Computed values

crystal, space group, system, theory, remark, result
trigonal Cu2GaInO4, #164, +1.2% equibiaxial strain in (0001), MACE-MPA-0 (machine-learned potential), -, lowest zone-center optical phonon frequency (negative if imaginary) 41.93 cm⁻¹
monoclinic AgCLiSe3, #9, -, LAK, doubtful: it includes the strain energy of another functional's geometry, formation energy per atom -0.06 eV atom⁻¹
monoclinic GeMg2O6Si, #9, "+2.4% (010) biaxial strain, out-of-plane dimension fixed", PBEsol, -, strain energy per atom 9.915 meV/atom; avg. in-plane stress (+ = tension) 6.302 GPa
tetragonal Hf2N5Nb3, #139, -, SevenNet-0 (machine-learned potential), -, mean atomic volume 11.4 Å³/atom